Formula  Space group  System  Theory  Remark  Result
Mg10LaPd2  P-1  neutral Mg vacancy (10-fold site), 26-atom cell, from the pure elements  mBEEF  doubtful: it includes the strain energy of another functional's geometry  formation energy E$_f$ 0.92 eV
BiSb3Te6  P21/m  (010) surface, 8.5 Å film  rMS-RPBEl  doubtful: it includes the strain energy of another functional's geometry  γ$_{surf}$ 0.13 J/m^2
In$_2$TeS$_5$  P1  -  TASK  -  CBM effective mass 1.14 m_e
ScLa$_3$O  R$\bar{3}$m  nitrogen substituting for oxygen (NO), 1 in 7  r2SCAN meta-GGA  -  substitution energy E$_{sub}$ 3.14 eV
Ge$_3$Si$_2$C  P3m1  neutral germanium-site vacancy (VGe) (next to 3 Ge and 1 Si), 24-atom cell, from the pure elements  DFT-LDA  doubtful: it includes the strain energy of another functional's geometry  formation energy E$_f$ 1.54 eV
InPd$_2$Ti$_2$(100) surface  P4/mbm  11.0 Å film  HISS  -  mean density of states in a window of roughly ±0.2 eV centred on E$_F$ 0.501 states/eV per atom
Ni$_2$FeNb(100) surface  I4/mmm  3.6 Å film  r2SCAN meta-GGA  doubtful: it includes the strain energy of another functional's geometry  γ$_{surf}$ 2.57 J/m^2
Rh$_7$Sc$_3$P$_4$  C2/m  neutral scandium-site vacancy (VSc) (14-fold site), 28-atom cell  r2SCAN+D3(BJ)-ATM  -  mean density of states in a window of roughly ±0.4 eV centred on E$_F$ 0.479 states/eV per atom
AlPdRhZr  I$\bar{4}$m2  -  PET-OMat-S (machine-learned potential)  -  elastic constant C$_{44}$ 57.18 GPa; Poisson's ratio (Voigt–Reuss–Hill average) 0.431
Ga$_3$PdNi$_2$Mg$_3$  P$\bar{6}$  -  DFT-LDA  -  mean density of states in a window of roughly ±0.4 eV centred on E$_F$ 0.442 states/eV per atom
tetragonal double perovskite AuAgCs$_2$Cl$_6$(100) surface  -  3.6 Å film  r2SCAN meta-GGA  -  ionization energy 6.51 eV
Sr5Bi3O  Fmmm  neutral Sr-on-Bi antisite (site 1 of 3), 36-atom cell, from the pure elements  HSE06 hybrid DFT  doubtful: it includes the strain energy of another functional's geometry  formation energy E$_f$ 3.92 eV
ZrSrPI  R3m  calcium substituting for strontium (CaSr), 1 in 7  sX-LDA  doubtful: the average over energy may be far from the value at the Fermi level itself, and can even change the other way  mean density of states in a window of roughly ±0.4 eV centred on E$_F$ 0.555 states/eV per atom
Ir2ZnGa  Fm-3m  Cd substituting for Ga, 1 in 8  HSE12s  -  mean density of states in a window of roughly ±0.4 eV centred on E$_F$ 0.223 states/eV per atom
SnGe6Si9  Pm  Pb substituting for Si (site 1 of 9), 1 in 18  MS-B86bl  doubtful: it includes the strain energy of another functional's geometry  substitution energy E$_{sub}$ 1.13 eV
MgSc2Fe  P4/mmm  (110) surface, 8.8 Å film  HSE06 hybrid DFT  -  workfunction 3.46 eV
MoZrHfSi$_2$  Cmmm  -  WC  -  mean density of states in a window of roughly ±0.4 eV centred on E$_F$ 0.392 states/eV per atom
ZrIrSi  -  (100) film, about 13 Å thick, with Sn for the outermost Si  r2SCAN meta-GGA  -  workfunction 4.43 eV
In$_3$PdRh$_2$Y$_3$(10$\bar{1}$0) surface  P$\bar{6}$2m  12.9 Å film  PET-MAD-S 1.6 (machine-learned potential)  -  γ$_{surf}$ 1.34 J/m^2
SrLa4Pt4  -  (100) film, about 10 Å thick (on the ordered crystal's own axes), with Sc for the outermost La  HISS  -  calculated electronic band gap 0.00 eV
URh2Ge2  P4/nmm  (100) surface, 4.1 Å film  DFT (PBEsol)  not the ground state  avg. NN distance r$_{NN}$ 2.527 Å; slab thickness d between the centres of the outermost atoms 3.092 Å; shortest interatomic contact 2.491 Å
RuSbAs(010) surface  P2$_1$/c  12.8 Å film  r2SCAN meta-GGA  -  ionization energy 5.02 eV
Sb2AsSe2  C2/m  sheet, 1 layer  HSE06+D3  -  calculated E$_g$ (direct) 1.368 eV
Sc4Ge2O  I4/mmm  In substituting for Ge, 1 in 10  DFT (PBEsol)  -  mean density of states in a window of roughly ±0.4 eV centred on E$_F$ 0.756 states/eV per atom